First-principles data

Crystal & Symmetry & Case & Theory & Result & experimental value \\
\hline
Y2In3N5 & I4/mmm & - & PBEsol & calculated band gap 0.49 eV & - \\
TiNbSi$_{2}$ & Immm & -1.2% uniaxial strain along [010] & optB88-vdW & DOS near E$_{F}$ (about ±0.2 eV) 0.506 states/eV per atom; mean Fermi speed 5.169 10⁵ m/s & - \\
tetragonal SrHfO$_{3}$ & I4/mcm & +2.25% uniaxial strain along [100] & PBE & c lattice constant 8.293 Å; D$_{calc}$ 7.415 g/cm3; mean nearest-neighbor separation 2.198 Å; distance from strontium to the closest atom in its first coordination shell 2.651 Å; longest Sr bond length in the first coordination shell 2.954 Å; mean transverse strain ε$_{trans}$ -0.509 % & unstrained SrHfO3 (orthorhombic perovskite, Pnma): density = 7.6 g/cm³ \\
V3NbC3Si & Immm & - & LDA & E$_{form}$ -0.07 eV atom⁻¹ & - \\
Al4P3As & Amm2 & - & LDA & transverse acoustic velocity v$_{T}$ in polycrystalline form 4.135 km/s; θ$_{D}$^el 499.7 K & - \\
ordered Ta$_{0.5}$Nb$_{0.5}$C & P$\bar{3}$m1 & on the lattice of TaMoC2 & r2SCAN & DOS near E$_{F}$ (about ±0.2 eV) 0.580 states/eV per atom; mean Fermi speed 3.957 10⁵ m/s & - \\
B2 YZn & - & - & PBEsol & DOS near E$_{F}$ (about ±0.2 eV) 1.161 states/eV per atom; mean Fermi speed 2.864 10⁵ m/s & - \\
CsZnFeF$_{6}$ & Imma & - & PBE+U & volume 16.6 Å3/atom & - \\
ordered In$_{0.25}$Al$_{0.75}$As & Amm2 & - & GW (G0W0 from PBE) & calculated band gap 1.75 eV & - \\
marcasite FeS$_{2}$ & Pnnm & +2% biaxial strain in the (001) plane, other dimensions held & PBEsol & effective mass of electrons 1.49 mₑ & - \\
Pb3SnNb2O9 & P-3m1 & - & SevenNet-l3i5 (machine-learned potential) & E$_{form}$ -1.74 eV atom⁻¹ & - \\
Fe$_{7}$Co$_{4}$Ni$_{3}$ & P4/mmm & -2.25% uniaxial strain along [001] & CHGNet 0.3.0 (machine-learned potential) & E$_{strained}$ − E$_{unstrained}$ 1.476 meV atom⁻¹; stress along the uniaxial loading direction (positive for tension) -2.065 GPa & - \\